- monoclinic Al1 N4 Sc2 Y1 in #8: GGA-PBE hole mass (harmonic mean over directions) 0.479 m_e
- orthorhombic Ge1 Na2 O3 in #36, (001)-plane biaxial strain: +3%, cell clamped out of plane: WC hole mass (harmonic mean over directions) 3.247 m_e
- beta-Mg2Si: r2SCAN meta-GGA lowest optical phonon at the zone centre (negative if imaginary) 266.5 cm⁻¹
- Mo1 S3 Te1 W1, 2D form: r2SCAN+SOC (remark: doubtful) electron affinity 4.5 eV
- HfZr2N3 in Immm, +2% biaxial strain in the (100) plane: r2SCAN meta-GGA volume 12 Å³ per atom
- cubic Mo1 O6 W1 in #225: r2SCAN meta-GGA energy of formation -2.1 eV per atom
- Al2AsSb in P-4m2, on the lattice of Ga2AsSb: PBE0 calculated smallest direct gap 2.604 eV
- mitrofanovite Pt3Te4, (0001)-plane biaxial strain: +1%: DFT-LDA density of states within about 0.2 eV of the Fermi level 0.334 states/eV per atom